DFT results

- ScMo2B6 (R-3m): r2SCAN meta-GGA volume 9 Å³/atom
- OsRhIr2Al4 (No. 123): DFT (PBE) net moment 0.0 μB/atom
- LiCaSb (No. 189): r2SCAN meta-GGA hole mass in the heaviest direction 0.76 mₑ, holes' distance to the next band at their edge 0.09 eV, electrons' least distance to the next band, among the states near their edge 0.88 eV, holes' least distance to the next band, among the states near their edge 0.01 eV, distance from the electrons' edge to the other spin's 0.00 eV, distance from the holes' edge to the other spin's 0.00 eV
- SnO (tin(II) oxide) (No. 198): optB86b-vdW net moment 0.0 μB/atom
- SrTeO4 (strontium tellurate) (No. 13): a calculation of effective masses (r2SCAN on HSE06's structure, without spin-orbit coupling) mean hole mass 3.05 mₑ, density-of-states mass of the electrons 0.55 mₑ, electron mass in the lightest direction 0.50 mₑ, electron mass in the heaviest direction 0.64 mₑ, electrons' distance to the next band at their edge 2.12 eV, density-of-states mass of the holes 3.85 mₑ
- AlTaO4 (C2/m): r2SCAN+rVV10 static permittivity 11
- rock-salt calcia, start: r²SCAN: G0W0@r2SCAN least direct gap by G0W0 from r2SCAN 6.89 eV, excess of the least direct gap over the band gap by G0W0 from r2SCAN 0.44 eV; vs observed: smallest direct gap 6.88 eV (NaCl structure, 2 K, at X)
- SrNb2O6 (strontium metaniobate) (No. 26): r2SCAN meta-GGA net moment 0.0 μB/atom
- Mg7H12F2 (No. 8): r2SCAN meta-GGA theoretical least direct gap 5.34 eV
- Li2Hg3PbBi4 (No. 123): r2SCAN meta-GGA volume 27 Å³/atom
- Os2AlSi (No. 225): DFT (PBEsol) theoretical band gap 0.0 eV
- Cs2SrTa2O7 (No. 166): r2SCAN meta-GGA (remark: or more) hole mass in the heaviest direction 50 mₑ
- KBaNbO4 (Pna21): r2SCAN meta-GGA net moment 0.0 μB/atom
- Na3HS (No. 167): r2SCAN meta-GGA volume 17 Å³/atom
- KHgBi (No. 194): r2SCAN+rVV10 density 6.98 g/cm³, energy above competing phases -1 meV/atom, cohesive energy 1.76 eV/atom, states at Fermi level 0.06 per eV per atom
- Cs3As7 (P1), gap: own, wavelength: 589, thickness: 500: r2SCAN meta-GGA theoretical height of the onset of absorption above the band gap 0.19 eV, theoretical Kane energy of the transition across the least direct gap 0.61 eV
- BaAl6Ge2 (P4/mmm): r2SCAN meta-GGA energy of formation -0.2 eV/atom
- HgAsO3 (No. 162): vdW-DF3-opt2 density 6.70 g/cm³
- Dy2O2(SO4) (C2/c): r2SCAN meta-GGA lattice thermal conductivity in its best direction at 300 K by the Boltzmann equation in r2SCAN 5.33 W/(m K), free path beyond which half of the heat is carried at 300 K by the Boltzmann equation in r2SCAN 10.6 nm, mean lattice thermal conductivity with one isotope of each element at 300 K by the Boltzmann equation in r2SCAN 4.18 W/(m K), share of the heat-carrying phonons' scattering that is by four-phonon collisions at 300 K by the Boltzmann equation in r2SCAN 9 %
- TlTaS2 (No. 194): DFT (PBEsol) density 9.34 g/cm³, states at Fermi level 0.37 per eV per atom
- YOs3B2 (No. 191): r2SCAN meta-GGA highest vibration at Γ, without the longitudinal shift 654 cm⁻¹, lowest optical vibration -37 cm⁻¹
- Cs5AgCl4 (No. 123): r2SCAN meta-GGA (remark: without LO-TO splitting) top optical phonon 151 cm-1
- LiGaO2 (lithium metagallate) (No. 33): DD-RSH-CAM with spin-orbit coupling theoretical excess of the least direct gap over the band gap by DD-RSH-CAM 0.00 eV
- Li3VS4 (No. 121): r2SCAN meta-GGA energy of formation -1.2 eV/atom
- Dy3BiGe3S12 (No. 161), compare: mixture: PBEsol against the same mixture energy in PBEsol above the mixture of its competing phases 4 meV per atom
- CsLi2PbCl5 (No. 123): r2SCAN+rVV10 density 3.96 g/cm³, energy above competing phases 8 meV/atom, cohesive energy 3.48 eV/atom
- LiCu3Zn2 (No. 164): PBEsol, at 300 K with vibrations volume at 300 K with vibrations by PBEsol 12.32 Å³ per atom
- BaTaNbO6 (No. 26): DFT (PBEsol) density 6.84 g/cm³
- WOSCl2 (Imm2): r2SCAN+rVV10 density 4.28 g/cm³, energy above competing phases 76 meV/atom, cohesive energy 4.67 eV/atom
- InNb2CS2 (P-3m1): r2SCAN+rVV10 density 5.91 g/cm³, energy above competing phases 37 meV/atom, cohesive energy 5.90 eV/atom, states at Fermi level 0.35 per eV per atom
- La2(CN2)NCl (No. 65): r2SCAN meta-GGA energy of formation -1.6 eV/atom
- Sm2Ge2O7 (samarium digermanate) (No. 14): r2SCAN meta-GGA shear modulus 48 GPa, Young's modulus 125 GPa